First-principles data

A sheet of Sb4Ga2Se6Te3 (+4% biaxial strain in its plane) was studied in GGA-PBE (remark: doubtful), where its electron affinity equals 4.43 eV.

Within SCAN, a sheet of Hf2TiS3Se3 (+1% biaxial strain in its plane) is found to have an electron affinity of 5.34 eV.

Within optB88-vdW, a 2D sheet of MoS4Zr (+1.2% in-plane biaxial strain) is found to have an electron affinity of 6.25 eV.

Within r²SCAN, a 2D sheet of CdI2 is found to have an electron affinity of 3.77 eV.

A 2D sheet of In6SSe5 (uniaxial strain ε_xx = +2%, x ∥ shortest lattice vector) was studied in HSE, where its electron affinity equals 4.29 eV.

Within MS2, a 2D sheet of Mo3S4Se4W (remark: doubtful) is found to have an electron affinity of 3.63 eV.

A 2D sheet of BiSbSeTe2 was studied in WC (remark: doubtful), where its electron affinity equals 4.20 eV.

Within HSE06@PBE, a 2D sheet of S2Se4Sn3 is found to have an electron affinity of 4.96 eV.

A 2D sheet of Hf2S6Zr was studied in r2SCAN+rVV10, where its electron affinity equals 5.20 eV.

Within GGA-PBEsol, a sheet of SnO is found to have an electron affinity of 2.45 eV.

A 2D sheet of Ga3In3SSe2Te3 was studied in GGA-PBEsol (remark: doubtful), where its electron affinity equals 4.51 eV.

A 2D sheet of CuF2 (+2.4% in-plane biaxial strain) was studied in GGA-PBE, where its electron affinity equals 6.87 eV.

A 2D sheet of Hf2S4Se3TeTi2 (uniaxial strain ε_xx = +1.5%, x ∥ shortest lattice vector) was studied in HSE (remark: doubtful), where its electron affinity equals 5.11 eV.

A 2D sheet of S2W was studied in r²SCAN, where its electron affinity equals 4.02 eV.

Within r²SCAN, a 2D sheet of Bi2GeTe4 (-0.5% in-plane biaxial strain) (remark: doubtful) is found to have an electron affinity of 3.92 eV.

A sheet of WSe2 (on the lattice of WS2) was studied in GGA-PBE, where its electron affinity equals 3.50 eV.